First-principles data

According to PBEsol, monoclinic Sr2SiGeO6 (P21) has an enthalpy of formation of -2.7 eV atom⁻¹.

According to optB86b-vdW, monoclinic ZrSnO4 (C2/c) (remark: doubtful: it includes the strain energy of another functional's geometry) has an enthalpy of formation of -2.7 eV atom⁻¹.